Within MACE-MPA-0 (machine-learned potential), Na2TaBiO6 in P4/mmm (-1% uniaxial strain along [100]) is found to have a volume of 14 Å³ per atom.
hexagonal AlTaTe₄ in P-6m2, no. 187 was studied in PBE (remark: doubtful: it includes the strain energy of another functional's geometry), where its formation energy equals -0.2 eV per atom.
Within GW (G0W0@PBE), tetragonal AlVO₄ in I-4m2, no. 119 (+1% biaxial strain in the (100) plane) is found to have a computed band gap of 1.6 eV.
Within rev-vdW-DF2, monoclinic WGeSiO₆ in P2, no. 3 (-1.6% biaxial strain in the (010) plane) is found to have a volume of 17 Å³ per atom.
Tl2Ga2Se3Te in P3m1 was studied in PBEsol+D3, where its computed band gap equals 0.0 eV.
Within PET-OMat-S+D3(BJ) (machine-learned potential), trigonal InGaAl₂N₄ in P3m1, no. 156 (-1% biaxial strain in the (0001) plane) is found to have a volume of 12 Å³ per atom.
Within revPBE, tetragonal RuCoInAl in P4mm, no. 99 is found to have a computed band gap of 0.0 eV.
Within PBE, trigonal NbWSSe₃ in P3m1, no. 156 (remark: doubtful: it includes the strain energy of another functional's geometry) is found to have a formation energy of -0.7 eV per atom.
tetragonal MgCuO₂ in P4/nmm, no. 129 was studied in PBE (remark: doubtful: it includes the strain energy of another functional's geometry), where its formation energy equals -1.2 eV per atom.
Within PBEsol, tetragonal MnPtNi₆ in P4/mmm, no. 123 (+2% uniaxial strain along [110], other dimensions held) is found to have a computed band gap of 0.0 eV.
Within LDA, hexagonal AlBNSb in P-6m2, no. 187 (remark: doubtful: the gap is so narrow that the bands may be crossed or inverted) is found to have a computed smallest direct gap of 0.332 eV.
Within PBEsol, trigonal LaYO₃ in P3m1, no. 156 (at 7.5 GPa) is found to have a change in volume of -5.122 %.